Cu substituting for Al at the Σ5 (310)[001] symmetric tilt grain boundary in CsCl-type RhAl, one solute atom per 0.84 nm² | r²SCAN (remark: not checked against measurements) | segregation energy from a substitutional site in bulk RhAl (negative if bound) (most stable site): -0.21 eV